{"formula": "Ca2Pd3AuIn2", "sg": "P3m1", "xc": "DFT-r2SCAN", "interband part of Im ε(ω) at a photon energy of 3 eV": 6.5, "interband part of Im ε(ω) at a photon energy of 5 eV": 4.8}
{"formula": "LiPZr", "sg": "I4/mmm", "xc": "DFT-r2SCAN", "interband part of Im ε(ω) at a photon energy of 0.5 eV": 11, "interband part of Im ε(ω) at a photon energy of 0.75 eV": 16, "interband part of Im ε(ω) at a photon energy of 1 eV": 23, "interband part of Im ε(ω) at a photon energy of 1.25 eV": 28, "interband part of Im ε(ω) at a photon energy of 1.5 eV": 23, "interband part of Im ε(ω) at a photon energy of 2 eV": 13}